With HSE06, we obtain for the (010) Rh₂AsBi surface (P2₁/c) (d_slab = 9.8 Å) a calculated energy band gap of 0.0 eV.

Calculations on a (100) film of Co₂N (slab thickness of about 8 Å) with vdW-DF3-opt1 yield a calculated energy band gap of 0.0 eV.

With HSE12s, we obtain for Ag₃Cu₇ (Pmmm) a calculated energy band gap of 0.0 eV.

With HSE06, we obtain for Sn₂Ge₃SiC₂ (Pm) a calculated energy band gap of 0.0 eV.

With r2SCAN, we obtain for Pb₃Sn₂S₃Se₂ (I4mm) a calculated energy band gap of 0.3 eV.

Calculations on the (110) SrLa₂Ag surface (P4mm) (d_slab = 10.6 Å) with HSE06 yield a calculated energy band gap of 0.0 eV.

With HISS+SOC, we obtain for BaNiPdP₄ (I4̄m2) a calculated energy band gap of 0.0 eV.

Calculations on the (001) surface of β-OsP4 (P-1) (18.7 Å film) with optB88-vdW yield a calculated energy band gap of 0.5 eV. In experiments on bulk OsP4 (h, triclinic, P-1), the band gap is 0.6 eV (powder, 450 to 500 K, thermal gap, twice the resistivity activation energy, resistivity vs temperature).

With HSE06, we obtain for Ca₃Mg₆SbP₂As₃ (P31m) a calculated energy band gap of 1.9 eV.

With HSEsol, we obtain for the (110) Cu₂CdSiS₂Te₂ surface (Fmm2) (d_slab = 14.4 Å) a calculated energy band gap of 1.5 eV.

Calculations on the (100) K2NiF4-type Sr₂RuO₄ surface (d_slab = 3.8 Å) with HISS+SOC (remark: doubtful) yield a calculated energy band gap of 1.4 eV.

With HSE06, we obtain for the (101) Ti₂Ge surface (I4/mcm) (d_slab = 11.7 Å) a calculated energy band gap of 0.0 eV.

With r2SCAN+D3(BJ), we obtain for a sheet of InBi₂Se₄ (R3̄m) (2-layer stack) a calculated energy band gap of 0.0 eV.

With PBEsol+DMFT, we obtain for Ni₉Al₂Si (P4/mmm) a calculated energy band gap of 0.0 eV.

Calculations on NaLiV₂Se₄ (C2/m) with GW (G0W0@r2SCAN) yield a calculated energy band gap of 0.7 eV.

Calculations on the (0001) Rh₇Pt₂ surface (P3̄1m) (d_slab = 6.6 Å) with r2SCAN yield a calculated energy band gap of 0.0 eV.